Computed values

monoclinic TaWMo3 (space group Cm, monoclinic), biaxial ε∥ = -3.6%, (001) plane
functional: r²SCAN
lattice constant a: 12.64 Å
lattice constant b: 4.332 Å
lattice constant c: 2.893 Å
density: 13.81 g/cm³
mean distance to the nearest neighbour: 2.647 Å
shortest distance from Ta to its first shell of neighbours: 2.679 Å